Computed values

Within DFT-HSE06, Be on C's site next to O on C's site in C (space group Fd-3m) (charge -1, spin 1/2, about Cs symmetry, nucleus: C with 4 C at 1.49 to 1.55 Å, 1.49 Å from the atom with the most spin) is found to have a smallest-magnitude principal value of the ¹³C hyperfine tensor of -25.7 MHz, a ¹³C hyperfine tensor eigenvalue with the second-largest absolute value of -28.1 MHz, a principal ¹³C hyperfine coupling constant of largest magnitude of -29.4 MHz and a core contribution to A_iso(¹³C) of 3.45 MHz.
Within DFT-HSE06, the Ca_Si defect in 4H-SiC (space group #186) (4H polytype, charge -1, spin 1/2, on the quasi-cubic site of Si, about Cs symmetry, nucleus: C with 3 Si at 1.80 to 1.81 Å and 1 Ca at 2.23 Å, 3.76 Å from the atom with the most spin, mean of 2 alike) is found to have a smallest-magnitude principal value of the ¹³C hyperfine tensor of -0.60 MHz, a ¹³C hyperfine tensor eigenvalue with the second-largest absolute value of -0.90 MHz, a principal ¹³C hyperfine coupling constant of largest magnitude of 10.7 MHz and a core contribution to A_iso(¹³C) of -4.23 MHz.